DFT results

Task: estimate the RPBE//rev-vdW-DF2 result for the reaction RuCp2* → Ru(cyclo[CCHCHCHCH])(Cp)* + H* on Al/Ru-terminated RuAl(110) (remark: the reactant is unbound in this method, so this means little).
Answer: activation barrier from the adsorbed reactant 0.44 eV

Task: estimate the DFT-r2SCAN result for an O atom (bonded to 4 Zn; 3.88 Å from the defect) at an O vacancy (charge +2; the missing O was bonded to 1 Ga and 3 Zn; nearest metals Zn at 2.2 Å, Ga at 2.3 Å, Zn at 2.5 Å, Zn at 2.6 Å and Ga at 3.1 Å) in amorphous 1:3:6 indium-gallium-zinc oxide (remark: not checked against measurements; a learned potential made the glass; includes a lasting rearrangement of the glass; without the cell's charged background, about 0.2 eV higher per unit of positive charge; with the core hole its sign may differ).
Answer: initial-state O 1s binding-energy shift (relative to its element's mean in the defect-free film) 0.19 eV and initial-state O 1s binding-energy shift (relative to the same atom without the defect) -0.08 eV